First-principles data

Ca2AuCu (space group Fm-3m, cubic) was studied in vdW-DF-cx (remark: without LO-TO splitting), where its ω_max(Γ) equals 227 cm^-1. Within GFN1-xTB (tight binding), CuPt-ordered GaAlAs2 (space group R3m, rhombohedral) is found to have an atomic volume of 23 Å3/atom. AlTaO4 (space group I41md) was studied in PBEsol0+SOC, where its max. Γ phonon freq. (computed cell) equals 915.3 cm^-1. Within HSE06 hybrid DFT, AgAlSiSe4 (space group I-4, tetragonal) is found to have an E_form of -0.7 eV atom⁻¹.